Computed values

r²SCAN+rVV10 predicts that C11H7NO6 (space group P-1) has an average Bader volume of C of 8.9 Å^3, an average Bader volume of H of 6.0 Å^3, an average Bader volume of O of 15.5 Å^3 and an average Bader volume of N of 7.1 Å^3.